Simulation summary

[rev-vdW-DF2] dissociation of adsorbed CF2C(O)O into adsorbed CFC(O)O and F on Rh(211): C-F bond length in the transition state (breaking bond) = 2.05 Å, ν‡ (magnitude of the imaginary frequency, fixed slab) = 206 cm-1, net Bader charge of the adsorbate at the transition state = -1.08 e, zero-point energy contribution to the forward activation barrier = -0.05 eV
[r2SCAN] cobalt silicide (CoSi) (space group P213, no. 198), bound C–vacancy pair, with the vacancy on the Si site, (remark: not checked against measurements): log10 of the vacancy concentration per host atom required to trap 50% of the C at 100 °C = -42.8, log10 of the vacancy concentration per host atom required to trap 50% of the C at 400 °C = -24.0, log10 of the vacancy concentration per host atom required to trap 50% of the C at 800 °C = -15.3
[PBEsol] rutile TiO2 supercell (16 formula units) containing 2 interstitial H plus 1 Sr substituting for Ti, lowest in energy of the arrangements tried, relaxed to σij = 0, P1 space group, indexed on the ideal rutile cell with a ≤ b (remark: the same calculation in PBEsol on the r2SCAN+rVV10 structure missed its lab check; the rutile cell can't hold a distortion that may lower it): high-frequency dielectric constant along a = 6.59, ε∞ (E ∥ b) = 6.58, c-axis electronic dielectric constant = 7.59
[r2SCAN ΔSCF] indium gallium zinc oxide (InGaZnO4) (space group P2/m, no. 10), vacancy-Al pair (V(Ga)–Al(Ga)), Ga and Zn ordered in rows, charge -3, atom: Al with 5 O at 1.73 to 2.14 Å, part of the defect (remark: such values missed their lab check, which had only other elements): Al 2p BE shift referenced to the aluminum-on-gallium defect with charge 0 = -1.34 eV, Al 2p initial-state CLS vs. Al_Ga (q = 0) = -1.36 eV, core-hole screening contribution to the Al 2p binding-energy shift with respect to substitutional Al_Ga with charge 0 = 0.02 eV
[HSE06] diamond cubic Si (space group Fd-3m), Sb on Si's site next to interstitial Cl, net spin 0 μB at charge +2 and 1 μB at charge +1 (remark: one charge is never the lowest (negative U); the pair isn't bound at some charges; from an extrapolated curve; such barriers missed their lab check, and real ones can be far lower): classical hole capture barrier at charge +1 from the configuration coordinate diagram = 0.10 eV
[HSE06] hexagonal La2O3 (space group P-3m1, no. 164), C on the La site, charge +3, spin 1, about C1 symmetry, nucleus: La with 7 O at 2.29 to 2.71 Å, 6.38 Å from the atom with the most spin (remark: a lower, rearranged state exists; not fully relaxed): atomic spin population (Voronoi partitioning) = 0.016 electrons, s-orbital spin population in the atom's PAW sphere = 0.002 electrons, p-projected spin magnetization within the atom's PAW sphere = 0.013 electrons, atomic d spin population ρd (PAW sphere) = -0.002 electrons, Nf↑ − Nf↓ in the atom's PAW sphere = 0.004 electrons
[RPBE//rev-vdW-DF2] reaction SiI2CH2CHCH2* → CH2CHCH2* + SiI2* on Si-terminated IrSi(011) (axes b < a < c): energy barrier for the surface reaction from the adsorbed initial state = 1.51 eV
[optB88-vdW//r2SCAN+rVV10] Cu2O(100) surface bearing 5.6 bridging OH groups per nm², representing the native oxide of copper, H2O adsorbed on a full inhibitor layer of butanethiol (bound by BuSH + OH* → C4H9S* + H2O; 5.6 per nm²), simulation cell cross-section 1.43 nm² (remark: r2SCAN+rVV10 missed its lab check on layers' densities and losses): molecular adsorption energy (negative if bound) = -0.16 eV